{"compound": "Ag2CdSSiTe3", "space_group": "Cm", "method": "r2SCAN+rVV10", "RMS atomic displacement (S, a axis, 298 K) [Å]": 0.115, "rms displacement of S along the b axis at 298 K [Å]": 0.145, "r.m.s. amplitude of thermal vibration of S along the c-axis at T = 298 K [Å]": 0.116}
{"compound": "CdHg2STe2", "space_group": "Cmc21", "method": "r2SCAN+rVV10", "RMS atomic displacement (Te, a axis, 298 K) [Å]": 0.147, "rms displacement of Te along the b axis at 298 K [Å]": 0.153, "r.m.s. amplitude of thermal vibration of Te along the c-axis at T = 298 K [Å]": 0.152, "RMS atomic displacement (S, a axis, 298 K) [Å]": 0.142, "rms displacement of S along the b axis at 298 K [Å]": 0.132, "r.m.s. amplitude of thermal vibration of S along the c-axis at T = 298 K [Å]": 0.127}
{"compound": "AgAsHgS3", "space_group": "Cc", "method": "r2SCAN meta-GGA", "RMS atomic displacement (Ag, a axis, 298 K) [Å]": 0.168, "rms displacement of Ag along the b axis at 298 K [Å]": 0.199, "r.m.s. amplitude of thermal vibration of Ag along the c-axis at T = 298 K [Å]": 0.184, "RMS atomic displacement (Hg, a axis, 298 K) [Å]": 0.181, "rms displacement of Hg along the b axis at 298 K [Å]": 0.157, "r.m.s. amplitude of thermal vibration of Hg along the c-axis at T = 298 K [Å]": 0.168}
{"compound": "TiC2N6H12F6", "space_group": "C2/m", "method": "r2SCAN+rVV10", "RMS atomic displacement (N, a axis, 298 K) [Å]": 0.153, "rms displacement of N along the b axis at 298 K [Å]": 0.153, "r.m.s. amplitude of thermal vibration of N along the c-axis at T = 298 K [Å]": 0.206, "RMS atomic displacement (H, a axis, 298 K) [Å]": 0.186, "rms displacement of H along the b axis at 298 K [Å]": 0.186, "r.m.s. amplitude of thermal vibration of H along the c-axis at T = 298 K [Å]": 0.248}
{"compound": "CaMnO6Te", "space_group": "P312", "method": "r2SCAN+U", "r.m.s. amplitude of thermal vibration of O along the c-axis at T = 298 K [Å]": 0.085, "square root of the mean-square displacement (MSD) of O along an axis normal to c at 298 K [Å]": 0.078}
{"compound": "S3SbTl3", "space_group": "R3m", "method": "r2SCAN+rVV10", "r.m.s. amplitude of thermal vibration of Tl along the c-axis at T = 298 K [Å]": 0.204, "square root of the mean-square displacement (MSD) of Tl along an axis normal to c at 298 K [Å]": 0.161, "r.m.s. amplitude of thermal vibration of Sb along the c-axis at T = 298 K [Å]": 0.117, "square root of the mean-square displacement (MSD) of Sb along an axis normal to c at 298 K [Å]": 0.131, "r.m.s. amplitude of thermal vibration of S along the c-axis at T = 298 K [Å]": 0.185, "square root of the mean-square displacement (MSD) of S along an axis normal to c at 298 K [Å]": 0.138}
{"compound": "AgIn4MnS8", "space_group": "R3m", "method": "r2SCAN meta-GGA", "r.m.s. amplitude of thermal vibration of Ag along the c-axis at T = 298 K [Å]": 0.134, "square root of the mean-square displacement (MSD) of Ag along an axis normal to c at 298 K [Å]": 0.136, "r.m.s. amplitude of thermal vibration of Mn along the c-axis at T = 298 K [Å]": 0.096, "square root of the mean-square displacement (MSD) of Mn along an axis normal to c at 298 K [Å]": 0.112, "r.m.s. amplitude of thermal vibration of In along the c-axis at T = 298 K [Å]": 0.115, "square root of the mean-square displacement (MSD) of In along an axis normal to c at 298 K [Å]": 0.111}
{"compound": "Ag2S3SeSiSr", "space_group": "P1", "method": "r2SCAN meta-GGA", "RMS atomic displacement (S, a axis, 298 K) [Å]": 0.114, "rms displacement of S along the b axis at 298 K [Å]": 0.111, "r.m.s. amplitude of thermal vibration of S along the c-axis at T = 298 K [Å]": 0.119}
{"compound": "Li2Cu2O(SO4)2", "space_group": "P42", "method": "r2SCAN meta-GGA", "r.m.s. amplitude of thermal vibration of Li along the c-axis at T = 298 K [Å]": 0.163, "square root of the mean-square displacement (MSD) of Li along an axis normal to c at 298 K [Å]": 0.137, "r.m.s. amplitude of thermal vibration of Cu along the c-axis at T = 298 K [Å]": 0.083, "square root of the mean-square displacement (MSD) of Cu along an axis normal to c at 298 K [Å]": 0.094, "r.m.s. amplitude of thermal vibration of S along the c-axis at T = 298 K [Å]": 0.087, "square root of the mean-square displacement (MSD) of S along an axis normal to c at 298 K [Å]": 0.089}
{"compound": "V2MoSiO6", "space_group": "P1", "method": "r2SCAN+U", "RMS atomic displacement (Si, a axis, 298 K) [Å]": 0.055, "rms displacement of Si along the b axis at 298 K [Å]": 0.055, "r.m.s. amplitude of thermal vibration of Si along the c-axis at T = 298 K [Å]": 0.055, "RMS atomic displacement (O, a axis, 298 K) [Å]": 0.065, "rms displacement of O along the b axis at 298 K [Å]": 0.064, "r.m.s. amplitude of thermal vibration of O along the c-axis at T = 298 K [Å]": 0.066}
{"compound": "Al5As3S3", "space_group": "Pmm2", "method": "r2SCAN meta-GGA", "RMS atomic displacement (S, a axis, 298 K) [Å]": 0.112, "rms displacement of S along the b axis at 298 K [Å]": 0.098, "r.m.s. amplitude of thermal vibration of S along the c-axis at T = 298 K [Å]": 0.102}
{"compound": "AlF6GaZn", "space_group": "P312", "method": "r2SCAN meta-GGA", "r.m.s. amplitude of thermal vibration of Zn along the c-axis at T = 298 K [Å]": 0.157, "square root of the mean-square displacement (MSD) of Zn along an axis normal to c at 298 K [Å]": 0.107, "r.m.s. amplitude of thermal vibration of Ga along the c-axis at T = 298 K [Å]": 0.220, "square root of the mean-square displacement (MSD) of Ga along an axis normal to c at 298 K [Å]": 0.177, "r.m.s. amplitude of thermal vibration of Al along the c-axis at T = 298 K [Å]": 0.139, "square root of the mean-square displacement (MSD) of Al along an axis normal to c at 298 K [Å]": 0.104}